DFT results

- N on Si's site with added H near the interface of nitrided SiO2 on Si(001), in the silicon, 2.6 Å away from interface 1: hybrid DFT (HSE06) (remark: one site in one model; includes a wider rearrangement of the stack; the passivant doesn't stay bonded at the defect; not checked against measurements) energy required to move the bound H to an interstitial site 8.6 Å into the Si when the Fermi level lies at mid-gap of Si 2.91 eV
- wurtzite GaN (space group P63mc), B on Ga's site next to Be on Ga's site, charge 0, spin 1/2, about Cs symmetry, nucleus: Ga with 4 N at 1.92 to 2.01 Å, 2.01 Å from the atom with the most spin, mean of 2 alike: PBEsol on HSE06 geometries (remark: the isotropic part lacks core polarization) isotropic hf interaction constant a of ⁶⁹Ga -76.2 MHz, Ga-69 dipolar hyperfine constant A_dip (A∥ = A_iso + 2A_dip) -1.29 MHz
- ferroelectric orthorhombic HfO2, Ta–Al complex (TaHf–AlHf), charge +1, spin 1/2, about C1 symmetry, nucleus: O with 1 Al at 1.96 Å and 2 Hf at 2.04 to 2.17 Å, 2.4 Å from the atom with the most spin: PBEsol on HSE06 geometries (remark: the electron may be partly the host's own) isotropic ¹⁷O HFCC -21.7 MHz, uniaxial hyperfine constant b of the oxygen-17 nucleus (A∥ = a + 2b) -33.7 MHz, CQ(¹⁷O) -2.53 MHz, net spin within the atom's Voronoi cell 0.216 electrons
- 4H-SiC (space group P63mc), Mg on Si's site next to Si on C's site, in its lowest form at each charge: DFT (r2SCAN) (remark: not checked against measurements) (0/-) thermodynamic transition level above the valence band edge 1.12 eV, shift per unit pressure of the (0/-1) defect level measured from the valence band edge, ET − EV 12 meV/GPa, d[EC − ε(0/-1)]/dP -10 meV/GPa
- amorphous indium gallium zinc oxide with an atomic ratio of In:Ga:Zn = 2:3:1, metal with a share of the trapped electrons at interstitial H (charge -1; with two electrons trapped on metals): HSE06 ΔSCF on r2SCAN geometries (remark: not checked against measurements; a learned potential made the glass; some sites may ionize in a larger cell; some sites aren't minima in HSE06; most sites include a lasting rearrangement of the glass; most sites are probably less stable than at charge +1) 1σ spread of the Ga 2p core-level binding-energy shift over 20 sites where that atom is Ga 0.27 eV
- Al(CH3)2ClI(ads) → Al(CH3)2Cl(ads) + I(ads) on Al-terminated D023-ZrAl3(110): RPBE//rev-vdW-DF2 (remark: this method puts whole depositions too far uphill) ΔE_rxn (species adsorbed separately) -0.35 eV
- wurtzite AlN (space group P63mc), Pt on Al's site, charge +1, 2 unpaired electrons, no free-carrier scattering, 1e20 defects/cm³: PBEsol (partly with r2SCAN force constants) + T-matrix and Boltzmann transport (remark: the same calculation in r2SCAN missed its lab check on dopants that give free carriers; the defect's scattering is probably a little low; leaves out scattering by the defect's spin or reorientation) mean phonon-defect scattering rate τ⁻¹ at a frequency of 2 THz 280 ns⁻¹, mean phonon-defect scattering rate τ⁻¹ at a frequency of 3 THz 130 ns⁻¹, mean phonon-defect scattering rate τ⁻¹ at a frequency of 4 THz 53 ns⁻¹, mean phonon-defect scattering rate τ⁻¹ at a frequency of 6 THz 87 ns⁻¹, mean phonon-defect scattering rate τ⁻¹ at a frequency of 8 THz 110 ns⁻¹, mean phonon-defect scattering rate τ⁻¹ at a frequency of 12 THz 140 ns⁻¹
- Ru (space group P63/mmc, no. 194), random distribution of Co on the Ru sublattice, 12.0 for every 100 sites of the host lattice, starting from ferromagnetic order: r2SCAN on PBEsol geometries (remark: this functional tends to overestimate metals' moments) mean absolute local magnetic moment 0.21 μ_B, maximum absolute atomic magnetic moment 1.67 μ_B
- gas-phase dissociative electron attachment e⁻ + NbF4(NEtMe) → NbF4⁻ + NEtMe: B2GP-PLYP-D3(BJ)//ωB97X-D3(BJ) (remark: not checked against measurements) thermochemical onset at 0 K 1.65 eV
- hexagonal La2O3 (space group P-3m1), F on O's site next to Zr on La's site, charge +2, on the O site with 6 La at 2.73 Å: DFT (r2SCAN) (remark: such values missed their lab check) initial-state O 1s core-level binding energy shift relative to the pristine crystal for an atom 2.0 Å from the defect center 0.63 eV, initial-state O 1s core-level binding energy shift relative to the pristine crystal for an atom 2.1 Å from the defect center 0.58 eV, initial-state O 1s core-level binding energy shift relative to the pristine crystal for an atom 2.5 Å from the defect center 0.45 eV, initial-state ΔEB(O 1s), defective minus perfect crystal, for a single atom 3.3 Å from the defect centre (lower signed value of 2 site types there) 0.17 eV, O 1s BE shift vs. defect-free bulk in the initial-state approximation (single atom 3.3 Å from the defect centre, higher-valued of 2 environments at this distance) 0.58 eV, initial-state O 1s core-level binding energy shift relative to the pristine crystal for an atom 3.5 Å from the defect center 0.57 eV
- Cr at the coincidence interface of Ru(0001) with N-terminated TiN(111), one solute atom per 1.01 nm², matched at 16:13 surface cells, rotated by 13.9°, TiN strained by 0.3% and 0.3%: RPBE (remark: not checked against measurements; an idealized interface, with no sites tried inside the TiN) minimum segregation energy over all sites, relative to a substitutional site in bulk Ru (negative if bound) -0.82 eV
- β-Si3N4(0001) functionalized with 6.0 NH2 and 6.0 NH per square nanometer, reaction Si-N-H* + Ti(NMe2)4 → Si-N-Ti(NMe2)3* + HNMe2 (next cycle's ligand exchange; following N-H* + SiCl4 → N-SiCl3* + HCl and then N-SiCl3* + NH3 → N-SiCl2(NH2)* + HCl and then N-SiCl2(NH2)* + NH3 → N-SiCl(NH2)2* + HCl and then N-SiCl(NH2)2* + NH3 → N-Si(NH2)3* + HCl; the grafted Si is bonded to one NH of the surface), periodic cell with a 1.50 nm² cross section: r2SCAN+rVV10 saddle-point distance R(H···N) of the bond formed in the reaction 1.33 Å, saddle-point distance R(Ti···N) of the bond formed in the reaction 2.23 Å, saddle-point distance R(N···H) of the bond broken in the reaction 1.25 Å, saddle-point distance R(Ti···N) of the bond broken in the reaction 2.20 Å, TS imaginary frequency (lower bound) 1073 cm^-1
- C interstitial near the SiO2/4H-SiC(1-100) interface, 6.2 Å from interface 2 inside 4H-SiC, 1 C + 2 Si bonds in charge state +2, 4 Si bonds in charge state -2: TASK (remark: one site in one model; the same calculation in HSE06 missed its lab check) Et − Ev (+2/+1), 4H-SiC 0.67 eV, Et − Ev (+1/0), 4H-SiC 1.28 eV
- amorphous In-Ga-Zn oxide (In:Ga:Zn = 2:1:2), In atom (bonded to 6 O; 3.24 Å from the defect) at interstitial H (charge -1; as H on metal; nearest metals Zn at 1.7 Å, Zn at 1.8 Å, In at 3.0 Å, Ga at 3.0 Å and In at 3.2 Å): LAK on r2SCAN geometries (remark: such values missed their lab check, which had only other elements; a learned potential made the glass; usually not the lowest form at this charge) ¹¹⁵In nuclear quadrupole coupling constant (C_Q) -193 MHz
- TaC (space group Fm-3m, no. 225), Cd diffusion by exchange with a vacancy, occupying the Ta lattice site, associated with a missing Ta atom: DFT (r2SCAN) net Bader charge of the Cd atom in the transition state 0.97 e, local magnetic moment on Cd in the transition state 0 μ_B, transition-state relaxation volume 11.0 Å³, minimum Cd-C distance at the transition state 2.25 Å
- N on O's site with added H near the interface of amorphous Al2O3 on ZnO(11-20), z = 2.3 Å into ZnO, with z = 0 at interface 1: DFT (r2SCAN) (remark: one site in one model; not checked against measurements) energy gained by moving H from an interstitial site 5.5 Å into ZnO to the bound site, EF at the gap centre of ZnO 1.59 eV, H binding energy, interstitial reference 5.5 Å into the ZnO (positive = bound), n-type limit with EF at the ZnO CBM 1.74 eV